DFT results

Formula	Space group	Case	Theory	Remark	Result
Al2Co3Ge2	Immm	(100) plane strained biaxially by +1%, remaining dimensions unchanged	r2SCAN meta-GGA	-	mean NN distance 2.387 Å; shortest Al–neighbor distance in the first coordination shell 2.432 Å; maximum first-shell bond length around aluminum 3.015 Å
Nb2AlB6	P6/mmm	at the lattice parameters of MgNb2B6	r2SCAN meta-GGA	-	mean NN distance 1.986 Å; average distance from the Al site to its 12 nearest neighbors 2.430 Å
A15 Cr3Si	-	(001) plane strained biaxially by -3.6%, remaining dimensions unchanged	r2SCAN meta-GGA	-	mean NN distance 2.242 Å; shortest Si–neighbor distance in the first coordination shell 2.415 Å; maximum first-shell bond length around silicon 2.486 Å
Ti2PtS2Se4	P3m1	on the lattice of Sn2PtS2Se4	rVV10	-	mean NN distance 2.580 Å; average distance from the Ti site to its 6 nearest neighbors 2.622 Å
Pb3Ge3Si2	Pmm2	on the lattice of Sn3Ge3Si2	r2SCAN meta-GGA	-	mean NN distance 2.527 Å; average distance from the Pb site to its 4 nearest neighbors 2.702 Å
CaZr2Ni2	I4/mmm	on the lattice of CaZr2Ir2	r2SCAN meta-GGA	-	mean NN distance 2.816 Å; average distance from the Ni site to its 5 nearest neighbors 2.667 Å
SrRhNi	Imma	on the lattice of CaRhNi	r2SCAN meta-GGA	-	mean NN distance 2.698 Å; average distance from the Sr site to its 16 nearest neighbors 3.063 Å
Sc2HgSe2Te2	C2	(001) plane strained biaxially by +3%, remaining dimensions unchanged	r2SCAN meta-GGA	-	mean NN distance 2.671 Å; shortest Te–neighbor distance in the first coordination shell 2.806 Å; maximum first-shell bond length around tellurium 2.834 Å
GaAl2PAs2	I-4m2	+3.6% biaxial strain in the (001) plane, other dimensions held	GGA-PBEsol	-	mean NN distance 2.475 Å; shortest As–neighbor distance in the first coordination shell 2.501 Å; maximum first-shell bond length around arsenic 2.506 Å
Ba2O5I	C2	on the lattice of Sr2O5I	r2SCAN meta-GGA	doubtful: two programs disagree under PBEsol	mean NN distance 2.027 Å
Mg2CdO3	I4/mmm	on the lattice of Mg2ZnO3	GGA-PBEsol	-	mean NN distance 2.026 Å; average distance from the Cd site to its 6 nearest neighbors 2.152 Å
ordered Mg0.5Zn0.5O	P4/nmm	(001) plane strained biaxially by -3%, remaining dimensions unchanged	r2SCAN meta-GGA	-	mean NN distance 2.057 Å; shortest Zn–neighbor distance in the first coordination shell 2.057 Å; maximum first-shell bond length around zinc 2.162 Å
3R-MoSe2	-	-3% strain along [11-20], no Poisson relaxation	HSE06+D3	-	mean NN distance 2.489 Å; shortest Se–neighbor distance in the first coordination shell 2.489 Å; maximum first-shell bond length around selenium 2.509 Å
Ga2InPSb2	I-4m2	at the lattice parameters of InGa2PAs2	r2SCAN meta-GGA	-	mean NN distance 2.442 Å; average distance from the Sb site to its 4 nearest neighbors 2.571 Å
NiCu2Sn2	P-6m2	+1.2% shear strain between [1-100] and [0001]	r2SCAN meta-GGA	-	mean NN distance 2.507 Å; shortest Cu–neighbor distance in the first coordination shell 2.518 Å; maximum first-shell bond length around copper 2.803 Å
CuNi2PdSc4	R-3m	(10-10) plane strained biaxially by +1%, remaining dimensions unchanged	r2SCAN meta-GGA	-	mean NN distance 2.774 Å; shortest Cu–neighbor distance in the first coordination shell 2.773 Å; maximum first-shell bond length around copper 2.790 Å
CuIr7	Fm-3m	at the lattice parameters of Pt7Cu	r2SCAN meta-GGA	-	mean NN distance 2.760 Å; average distance from the Ir site to its 12 nearest neighbors 2.760 Å
Ca2N2F	C2/c	+2% biaxial strain in the (001) plane, other dimensions held	r2SCAN meta-GGA	-	mean NN distance 1.930 Å; shortest N–neighbor distance in the first coordination shell 1.330 Å; maximum first-shell bond length around nitrogen 1.330 Å
MgFePt2	P4/mmm	+1% biaxial strain in the (001) plane, other dimensions held	r2SCAN meta-GGA	-	mean NN distance 2.694 Å; shortest Mg–neighbor distance in the first coordination shell 2.786 Å; maximum first-shell bond length around magnesium 2.881 Å
ZnSnSe2	R3m	at the lattice parameters of SnZnS2	rev-vdW-DF2	-	mean NN distance 2.515 Å; average distance from the Se site to its 3 nearest neighbors 2.515 Å
stannite SnZnAg2S4	-	(001) plane strained biaxially by +1.5%, remaining dimensions unchanged	HSE06 hybrid DFT	-	mean NN distance 2.451 Å; shortest Ag–neighbor distance in the first coordination shell 2.591 Å; maximum first-shell bond length around silver 2.591 Å
ZrS2	R-3m	(0001) plane strained biaxially by +1%, remaining dimensions unchanged	r²SCAN+D3(BJ)	-	mean NN distance 2.572 Å; shortest S–neighbor distance in the first coordination shell 2.571 Å; maximum first-shell bond length around sulfur 2.572 Å
Pt8VNb	Cmmm	at the lattice parameters of NbVAu8	r2SCAN meta-GGA	-	mean NN distance 2.826 Å; average distance from the Pt site to its 12 nearest neighbors 2.919 Å
ZrSnSe4	I-4	at the lattice parameters of SnGeSe4	r2SCAN meta-GGA	-	mean NN distance 2.537 Å; average distance from the Zr site to its 4 nearest neighbors 2.543 Å